Formula; Symmetry; System; Method; Remark; Result
Sr2TiAlO6; Fm-3m, no. 225; La dopant on a Sr site, substitution level 1/8; PBEsol; -; near-Fermi-level density of states (DOS, window half-width ≈ 0.4 eV) 0.408 states/eV per atom
NaAgIn2Te4; I-42m, no. 121; -; PBEsol; -; "polycrystalline shear modulus in the Voigt-Reuss-Hill approximation 8.51 GPa; Young's modulus E in the Hill approximation 23.52 GPa; c11 39.05 GPa; c12 29.84 GPa; c13 28.68 GPa"
In2Ga3AsSb4; Imm2, no. 44; (010) surface plane, 4.4 Å thick; PBEsol; -; electron affinity χ 4.2 eV
HfSnS2Te2; Imma, no. 74; neutral Sn-on-Hf antisite defect, 24-atom supercell, elemental reference states; PET-OMAD-S (machine-learned potential); -; formation energy E_f 2.7 eV
In2GaP3; P21, no. 4; Pb dopant on an In site (site 2 of 2), substitution level 1/8; r2SCAN; -; "lattice constant a 4.070 angstrom; b 6.671 angstrom; lattice parameter c 10.89 angstrom; ⟨d⟩ from the doped site to its 4 NNs 2.685 angstrom; relative change in volume per atom 1.696 %"
PdPbF6; R-3m, no. 166; (11-20) surface plane, 3.7 Å thick; r2SCAN; -; ionization potential 8.4 eV
Hf6Si2P; P-62m; (10-10) surface, 18.6 Å film; HSE06; -; calculated energy gap 0.0 eV
ZnMoN2; P63/mmc, no. 194; (11-20) surface plane, 4.3 Å thick; r2SCAN; -; "avg. NN distance rNN 1.883 angstrom; geometric slab thickness excluding atomic radii 3.239 angstrom; minimum interatomic distance 1.836 angstrom"
ZrCu3; P63/mmc, no. 194; (0001) surface plane, 8.4 Å thick; r2SCAN; -; workfunction 4.3 eV
CsNa2SbSe4; I-42m, no. 121; neutral vacant Cs site, 32-atom supercell, elemental reference states; r2SCAN; -; formation energy E_f 4.3 eV
PuPb2; I41/amd, no. 141; neutral interstitial Pb, periodic cell with 24 atoms; PBEsol; -; "near-Fermi-level density of states (DOS, window half-width ≈ 0.4 eV) 2.423 states/eV per atom; DOS spin polarization near EF 75.95 %; total spin magnetic moment of the cell 44.57 μB; largest on-site spin moment 5.194 μB"
NbTi2Si2C5; P3m1, no. 156; Ga dopant on a Si site (site 1 of 2), substitution level 1/8; WC; -; near-Fermi-level density of states (DOS, window half-width ≈ 0.4 eV) 0.284 states/eV per atom
Hg3Zn2Te5; Imm2, no. 44; (100) surface plane, 8.9 Å thick; r2SCAN; -; electron affinity χ 4.0 eV
RhAl3; P63/mmc, no. 194; -; r2SCAN+rVV10; doubtful: it includes the strain energy of another functional's geometry; formation energy from the elements -0.7 eV atom⁻¹
rock salt ThC; Fm-3m, no. 225; B dopant on a C site, substitution level 1/16; HISS; -; near-Fermi-level density of states (DOS, window half-width ≈ 0.4 eV) 0.306 states/eV per atom
Ga7AlTe4Se4; P3m1; Pb substituting for Ga (site 5 of 7), 1 in 21; MACE-MPA-0 (machine-learned potential); doubtful: it includes the strain energy of another functional's geometry; ΔE_sub 0.8 eV
Nb4VSn2; R-3m; -; PBEsol; -; formation energy from the elements -0.1 eV atom⁻¹
CaSeO4; I41/a; neutral Ca vacancy, 24-atom cell; PBEsol; -; "total spin magnetic moment of the cell 2 μB; largest on-site spin moment 0.152 μB"
PbCd4Te5; Imm2, no. 44; (100) surface plane, 4.6 Å thick; HSE06; -; surface energy per unit area 0.2 J/m²
WMoSSe3; P21/m, no. 11; sheet, 2-layer-thick film; r2SCAN+D3(BJ); -; cleavage energy Ecl 0.5 J/m²
CoGa2Al6; Immm; -; PBEsol; -; near-Fermi-level density of states (DOS, window half-width ≈ 0.2 eV) 0.263 states/eV per atom
wolframite-type NiMoO4; -; Cr dopant on a Ni site, substitution level 1/4; HSE06; "not the ground state; doubtful: it includes the strain energy of another functional's geometry"; ΔE_sub -1.1 eV
BaAsF; C2/m, no. 12; (010) surface plane, 4.5 Å thick; r2SCAN; -; workfunction 2.8 eV
Al2AsSb; Amm2, no. 38; -; PBEsol; -; atomic volume 20 Å³ per atom
FrRuF6; R-3m, no. 166; neutral interstitial F, 24-atom supercell, elemental reference states; PBEsol; -; formation energy E_f 1.1 eV
ScIn2CrO6; R3, no. 146; Sn dopant on an In site (site 2 of 2), substitution level 1/8; r2SCAN+rVV10; doubtful: it includes the strain energy of another functional's geometry; ΔE_sub 1.7 eV
RhCo3Ni2Al6; C2/m, no. 12; (001) surface plane, 6.1 Å thick; CHGNet 0.3.0 (machine-learned potential); -; surface energy per unit area 1.2 J/m²
Au4Pd3; Immm, no. 71; -; HSE06; -; near-Fermi-level density of states (DOS, window half-width ≈ 0.4 eV) 0.316 states/eV per atom
WRu3SiGe; I4/mmm, no. 139; -; r2SCAN; -; "density ρ 12.02 g/cm^3; avg. NN distance rNN 2.554 angstrom; lattice constant a 4.104 angstrom; lattice parameter c 19.29 angstrom; avg. distance from Si to its 8 NNs 2.533 angstrom; avg. distance from Ge to its 8 NNs 2.533 angstrom"
Ti3Pt4Si4; C2/m, no. 12; neutral interstitial Pt, 33-atom supercell, elemental reference states; HSE06; doubtful: it includes the strain energy of another functional's geometry; formation energy E_f 1.2 eV
Rh3Cu3S8; R-3m, no. 166; P dopant on a S site (next to 1 Cu and 3 Rh), 3.12% P substitution; r2SCAN+D3(BJ)-ATM; -; near-Fermi-level density of states (DOS, window half-width ≈ 0.4 eV) 0.564 states/eV per atom
TaWMo2; P4/mmm, no. 123; neutral vacant Mo site, 32-atom supercell, elemental reference states; r2SCAN+SOC; -; formation energy E_f 3.9 eV